Computed values

crystal & case & method & remark & result \\
\hline
amorphous-phase HfSiO$_4$ & reaction Si-O + H2 → Si-H + H-O of one molecule with one Si-O bond, one site chosen for a low-lying TS, bond length 1.62 Å, attacked Si neighbors: 4 O, leaving O neighbors: 1 Si + 2 Hf, angles to the bond: 98°, 155° & rev-vdW-DF2 on r²SCAN+rVV10 geometries & the same calculation in r2SCAN+rVV10 missed its lab check on reaction energies; a learned potential made the glass; other bonds change too; the search is unsure in glasses with a metal; the attacked bond doesn't fully break & reaction energy (from the free gas and the empty glass, negative if favourable) 0.73 eV \\
gas-phase dissociative electron attachment e⁻ + Al(iPr)2 → Al(iPr) + iPr⁻ & - & ωB97M-V//ωB97X-D3(BJ) & not checked against measurements & thermochemical threshold energy at 0 K 1.63 eV \\
CHF$_3$ on α-cristobalite SiO$_2$(101) with 4.9 single silanols per nm² & associative (non-dissociative) adsorption at 0.61 nm⁻² & r²SCAN+rVV10 & - & net Bader charge on the adsorbate -0.01 e; vacuum level shift on adsorption 0.04 eV \\
gaseous WI3⁺ & triplet, cation of: tungsten triiodide & B2GP-PLYP-D3(BJ)//ωB97X-D3(BJ) & the singlet is spin-contaminated, so the true gap may differ much; a ground state's spin is unsure & electronic energy of the singlet relative to the triplet 0.13 eV \\
InGaZnO$_4$ with an amorphous structure & In atom (bonded to 5 O; 3.97 Å from the defect) at interstitial H (charge +1; as a hydroxyl; nearest metals Ga at 2.3 Å, Ga at 2.4 Å, Zn at 2.6 Å, Zn at 2.6 Å and Ga at 2.9 Å) & HSE06 on r²SCAN geometries & such values missed their lab check, which had only other elements; a learned potential made the glass & quadrupole coupling C_Q of ¹¹⁵In -248 MHz \\
Ga$_2$O$_3$ with an amorphous structure & Ga atom (bonded to 6 O; to 5 O without the defect; 2.40 Å from the defect) at interstitial H (charge -1; as a hydroxyl; nearest metals Ga at 2.4 Å, Ga at 2.4 Å, Ga at 2.8 Å, Ga at 3.2 Å and Ga at 3.4 Å) & r2SCAN & such values missed their lab check; a learned potential made the glass; metals trap two of the electrons, and in HSE06 such forms are almost never as stable as charge +1; includes a lasting rearrangement of the glass & quadrupole coupling C_Q of ⁷¹Ga -14.1 MHz; field-gradient asymmetry η 0.38 \\
Cl-adsorbed RuAl(110) (θ = 4.0 Cl/nm², initially adsorbate-free surface) & reaction HCl(g) → Cl(surface) + 1/2 H2(g), 1.00 nm² supercell & RPBE//r²SCAN+rVV10 & r2SCAN+rVV10 missed its lab check; r2SCAN+rVV10's magnetism here may be an artefact & mean reaction energy (from zero up to this coverage) -0.90 eV \\
reaction [RhCl4(H2O)2]⁻ + Cl⁻ ⇌ [RhCl5(H2O)]²⁻ + H2O in aqueous solution & - & r²SCAN-D4/SMD//B3LYP-D4 with 12 explicit outer waters & the same calculation in ωB97M-V/SMD missed its lab check; the method's mean absolute error on like measurements is 1.9 log units & log10 of the binding constant at 25 °C -1.9 \\
the gas-phase reaction Mo(PhEt)(CO)3 → Mo(CO)3 + PhEt & PhEt: ethylbenzene & a collision-limit estimate on CCSD(T)//PBE0-D3(BJ) & not checked against measurements & log10 of an upper bound on the high-pressure rate constant in s⁻¹ (200 °C) -12.2; log10 of an upper bound on the high-pressure rate constant in s⁻¹ (300 °C) -6.6; log10 of an upper bound on the high-pressure rate constant in s⁻¹ (400 °C) -2.7 \\
the gas-phase reaction WF5(NHtBu) → WF5 + NHtBu & - & PBE0-D3(BJ) & - & W-N distance to the leaving ligand in the reactant 1.923 Å; total Wiberg-Mayer bond order to the leaving ligand 1.14; relaxed force constant of the bond that breaks 421 N/m; Bader charge on the leaving ligand in the reactant -0.26 e; electronic dissociation energy to unrelaxed fragments 432 kJ/mol \\
MFM capacitor at 0 V (ferroelectric: tetragonal P4mm KNbO$_3$ (001), both electrodes: Ag (001)) & 16 cation planes thick, ending in NbO2 below and KO above, fcc Ag strained to fit the film, abrupt single-domain model, polarized toward the top interface, reached by spontaneous reversal from the opposite polarity, planes counted from the interface that the polarization points away from & r²SCAN+rVV10 & not checked against measurements & density of states at the Fermi level in cation plane 1 0.54 per eV per cation; density of states at the Fermi level in cation plane 2 0.0061 per eV per cation; density of states at the Fermi level in cation plane 3 0.34 per eV per cation; density of states at the Fermi level in cation plane 4 0.0030 per eV per cation; density of states at the Fermi level in cation plane 5 0.10 per eV per cation; density of states at the Fermi level in cation plane 6 0.00074 per eV per cation \\
gaseous Zr(OtBu)4 & name: tetrakis(tert-butoxo)zirconium & ωB97M-V//ωB97X-D3(BJ) & - & O 2p share of the orbital emptied by vertical ionization 73 %; C 2p share of the orbital emptied by vertical ionization 20 %; root-mean-square radius of the orbital emptied by vertical ionization 2.5 Å \\
cyclo[C(CH3)CH2CH2CH2CH2] adsorbed on Si-terminated ZrSi2(021) (axes c < a < b) & - & RPBE//rev-vdW-DF2 & the same calculation in rev-vdW-DF2 missed its lab check & formation energy (against CH4(g) and H2(g)) 5.57 eV \\
bare NiAl(110) & S atom (bonded to 2 C, and to Ni of the surface) of intact adsorbed thiophene, coverage 1.08 per nm² & PBEsol ΔSCF on r²SCAN+rVV10 geometries & not checked against measurements & core-level S 2p3/2 binding-energy shift (relative to S bonded to 2 C in gaseous thiophene, after adding the adsorbate-free surface's work function) -1.85 eV \\
wurtzite Al$_{0.75}$Sc$_{0.25}$N doped with 4.17% In on the cation sites & cell relaxed to zero stress, single Al$_{34}$Sc$_{12}$In$_2$N$_{48}$ SQS, all units switched together via the layered hexagonal phase & r2SCAN & not checked against measurements & switching barrier 153.0 meV per formula unit; energy of the reversed state relative to the start, with the dopants left in place 6.8 meV per formula unit; spontaneous polarization (half the charge switched along c) 117.6 μC/cm² \\
t-tellurium & interstitial aluminum & HSE06 & an unsure finite-size correction; a charge may not be stable; a lower state may be missing; spin-orbit coupling matters here, and is left out; this method missed its lab check & transition level above valence band (+3/+1) 0.16 eV; transition level below conduction band (+3/+1) 0.56 eV \\
aqueous cleavage of the Hf-N bond of Hf(NH2)3-NHHf(NH2)3 (a cluster model of a nitrogen-rich nitride of Hf) by OH⁻ & hydrolytic pathway, 1 M etchant, 3 added explicit waters & LC-ωPBE-D3(BJ)/SMD//B3LYP-D4 & this method missed its lab check; includes the metal's uptake of water; the metal may hold too few waters; forms with a further bridge, which can be much lower, were left out & Gibbs energy of the reactant complex relative to the separated reactants (25 °C) -275.9 kJ/mol; Gibbs energy of the transition state relative to the separated reactants (Hf-N breaks, 25 °C) -221.4 kJ/mol; Gibbs energy of the product complex relative to the separated reactants (25 °C) -298.8 kJ/mol \\
an isolated pair of neutral S and Hf atoms & lowest electronic state found, relative to the separate atoms & scalar-relativistic CCSD(T) & not checked against measurements; lacks spin-orbit coupling, which matters here & interaction energy (1.8 Å apart) -3.058 eV; interaction energy (2 Å apart) -5.697 eV \\
CH$_3$O adsorbed on Mo(110) & supercell area of 1.12 nm² & RPBE//rev-vdW-DF2 & - & mean formation energy per adsorbate (0.9 per nm², against CH4(g), H2O(g) and H2(g)) 0.30 eV; mean formation energy per adsorbate (3.6 per nm², against CH4(g), H2O(g) and H2(g)) 0.32 eV; mean formation energy per adsorbate (5.3 per nm², against CH4(g), H2O(g) and H2(g)) 0.43 eV; mean formation energy per adsorbate (7.1 per nm², against CH4(g), H2O(g) and H2(g)) 0.66 eV; mean formation energy per adsorbate (8.9 per nm², against CH4(g), H2O(g) and H2(g)) 0.88 eV; mean formation energy per adsorbate (10.7 per nm², against CH4(g), H2O(g) and H2(g)) 1.19 eV \\
Ga–As bond scission in Ga(OH)$_2$(H$_2$O)-AsH$_2$, a molecular model of GaAs, via acidic hydrolysis with H$_3$O⁺ in water & 1 further explicit water, etchant at 1 mol/L, hydrolysis & LC-ωPBE-D3(BJ)/SMD//B3LYP-D4 & this method missed its lab check; the metal has fewer neighbors than in many solids, so may react far more easily than its film; the metal may hold too few waters; with so few waters the separated reactants lie too high, so the etchant seems too reactive; ωB97M-V's barriers on metals are below measured ones & Gibbs energy barrier at 25 °C (largest rise from the reactants or any minimum reached first) 54.4 kJ/mol; log10 of the Eyring rate per bond in s⁻¹ (25 °C, 1 mol/L of etchant) 3.3 \\
gaseous Ta(O)H⁺ & doublet, cation of: hydridooxotantalum & ωB97X-D3(BJ) & a ground state's spin is unsure & harmonic wavenumber (mode 1 of 3 in ascending order) 645 cm-1; harmonic wavenumber (mode 2 of 3 in ascending order) 1129 cm-1; harmonic wavenumber (mode 3 of 3 in ascending order) 2008 cm-1 \\
first transition state in the aqueous cleavage of the Nb-N bond of NbO(OH)2-NHNbO(OH)2 (a cluster model of the oxidised surface of a nitride of Nb) by HF & 3 further explicit waters, etchant at 1 mol/L, a path on which the metal first binds the new group; at this point: Nb-F forms and H transfer & B3LYP-D4/C-PCM & the vibrations don't confirm a saddle & Nb-N distance (bond to the leaving group) 2.229 Å; Nb-F distance (forming bond) 3.219 Å; angle between the forming bond and the bond to the leaving group 80 degrees \\
adsorbate-free Cu(111) surface & ordered monolayer of the thiol C4H10S (R-SH → RS* + ½ H2, R = butyl), packing density 3.64 molecules/nm², 1 per supercell & optB88-vdW on rev-vdW-DF2 geometries & not checked against measurements; without the metal adatoms that real thiolates bind & reaction energy per molecule (from the uncoated surface and the gas, negative if favourable) -1.48 eV \\
a-InGaZnO (In:Ga:Zn = 5:1:3) & O atom (bonded to 2 In and 3 Zn; 2.93 Å from the defect) at an O vacancy holding two H (charge +2; as one H on metal and a hydroxyl; the missing O was bonded to 3 In and 1 Zn; nearest metals In at 2.0 Å, In at 2.5 Å, In at 2.6 Å, Zn at 2.6 Å and In at 3.6 Å) & r2SCAN & such values missed their lab check; a learned potential made the glass & quadrupole coupling C_Q of ¹⁷O -1.31 MHz; field-gradient asymmetry η 0.47 \\